At the LDA on r2SCAN+rVV10 geometries level, an unsupported 6-cation-layer slab model of the rutile (P42/mnm) TiO2 (110) surface (unpassivated slab, 2×1 in-plane supercell, 1 Y in place of Ti and 1 H interstitial per 38 Å², dopants in the outermost cation plane) (remark: the same calculation in r2SCAN+rVV10 missed its lab check) shows a segregation energy from the film's middle (negative if favorable) of -0.668 eV per Y.
At the r2SCAN on r2SCAN+rVV10 geometries level, a free-standing 6-cation-layer (0001) slab of hexagonal P-3m1 La2O3 (1 Y on La sites per 53 Å² surface cell, in the second cation layer, 2×2 supercell, bare, hkl referred to 3.9 × 3.9 × 6.1 Å) (remark: the same calculation in r2SCAN+rVV10 missed its lab check) shows a segregation energy from the film's middle (negative if favorable) of -0.111 eV per Y.
At the one-shot HSE06 on r2SCAN+rVV10 orbitals and geometries level, a free-standing Hf0.5Zr0.5O2 slab (parent phase: polar orthorhombic Pca21, orientation: (001), cation layers: 6) (polar axis c, Hf and Zr in alternate planes, 1×2 cell, with 2 × (OH⁻ added on the positive face and H⁺ added on the negative face), doped with 1 Y for Hf and 1 interstitial H per 53 Å² cell, dopants in the outermost cation layer at the polarization's positive face) (remark: the same calculation in r2SCAN+rVV10 missed its lab check; includes a lasting rearrangement of the host) shows a segregation energy from the film's middle (negative if favorable) of -1.143 eV per Y.
According to r2SCAN on r2SCAN+rVV10 geometries, a free-standing HfO2 slab (parent phase: antipolar orthorhombic Pbca, orientation: (001), cation layers: 6) (indices referred to a 10.0 × 5.2 × 5.0 Å cell, clean surfaces, 2 Y substituting for Hf and 1 O vacancy per 52 Å² surface cell, dopants in the top cation layer) (remark: the same calculation in r2SCAN+rVV10 missed its lab check; includes a rearrangement of a face with the dopants in the middle) has a segregation energy from the film's middle (negative if favorable) of -0.641 eV per Y.
According to PBEsol on r2SCAN+rVV10 geometries, a free-standing (-111) film of 6 cation layers cut from monoclinic (P21/c) ZrO2 (with 2 H2O taken up on each face, doped with 2 Y for Zr and 1 O vacancy per 44 Å² cell, dopants in the outermost cation layer) (remark: the same calculation in r2SCAN+rVV10 missed its lab check) has a segregation energy from the film's middle (negative if favorable) of -0.808 eV per Y.